Simulation summary

| Crystal | Space group | System | Theory | Remark | Result | experimental value |
|---|---|---|---|---|---|---|
| SrCaPdO3 | C2/m | neutral Pd vacancy, Pd-rich | r2SCAN | - | formation energy before geometry optimization 3.14 eV | - |
| scheelite-type ScVO4 | I41/a | F on O's site | r2SCAN with HSE06 band edges | further charges may be stable | trap level Et − Ev (1+/0) 2.60 eV; trap depth Ec − Et (1+/0) 1.38 eV | - |
| pyrochlore In2Ge2O7 | - | - | r2SCAN | - | calculated min. direct gap 2.13 eV | In2Ge2O7 (C2/m): band gap = 4.43 eV |
| BaAu2S2 | I41/amd | neutral Au vacancy defect, Au-rich chemical potentials | r2SCAN+rVV10 | - | defect formation enthalpy ΔHf 1.41 eV | - |
| Zn0.875Cu0.125O | P63mc | random alloy | HSE06 | - | calculated band gap 2.43 eV | - |
| Y4Ti3GeO14 | R-3m | O vacancy defect, Wyckoff site 18h, x = 0.13, y = 0.87, z = 0.44, growth conditions giving the lowest defect formation energy | r2SCAN with HSE06 band edges | further charges may be stable | formation energy for EF in the middle of the band gap -0.40 eV | - |
| In2VO5 | Pna21 | - | r2SCAN+U | - | magnetic moment per atom 0.12 μB/atom | - |
| Ca(OH)2 | P-3m1 | - | r2SCAN+rVV10 | - | layer strain upon isolation from the bulk 0.3 %; interlayer distance in the bulk crystal 4.76 Å; d_min (interlayer, atom to atom) 2.13 Å | - |
| WRu7 | P-6m2 | dilute Al solute | r2SCAN | it replaces Ru | enthalpy of solution at saturation 1.06 eV; solute misfit volume 0.7 Å³ per solute atom | - |
| CrSnO4 | P21/c | (010) surface, ending in O over O and CrSn | r2SCAN | - | change in distance of the outermost O atoms from the slab midplane on relaxation 0.01 Å | - |
| BiSeBr | Pnma | (101) surface, ending in Br over Br and Bi | r2SCAN+rVV10 | - | filled surface-state position with respect to the VB maximum 0.14 eV; isotropic part of the surface stress tensor (positive for tension) -0.2 N/m | - |
| rock-salt MgS | - | Dy atom occupying a Mg lattice site | r2SCAN with HSE06 band edges | further charges may be stable | ZPL for capture of a valence-band hole (initial charge state 0) 3.58 eV; reorganization energy for hole capture by the q = 0 defect 0.42 eV; mean energy of the phonons coupled to hole capture by a centre of charge 0 42 meV; lower-bound estimate of the Huang–Rhys parameter S for hole trapping in charge state 0 9.9; classical barrier for nonradiative hole capture in charge state 0 5.99 eV; luminescence band maximum for radiative capture of a hole by the defect with charge 0 3.17 eV | - |